First-principles data

LDA on r2SCAN+rVV10 geometries predicts that an M-phase (P21/c) HfO2 (-111) film with 6 layers of metal ions and vacuum on both sides (clean surfaces, 2 Sm substituting for Hf and 1 O vacancy per 44 Å² cell, dopants in the subsurface (second) cation layer) (remark: the same calculation in r2SCAN+rVV10 missed its lab check; includes a move of the O vacancy to the surface) has a ΔE_seg from the slab center, negative if favorable of -0.585 eV per Sm.
LDA on r2SCAN+rVV10 geometries gives a free-standing (-111) film of 6 cation layers cut from monoclinic (P21/c) Hf0.5Zr0.5O2 (Hf and Zr in alternate planes, bare, doped with 2 Sm for Hf and 1 O vacancy per 44 Å² cell, dopants in the outermost cation layer) (remark: the same calculation in r2SCAN+rVV10 missed its lab check) a ΔE_seg from the slab center, negative if favorable of -1.207 eV per Sm.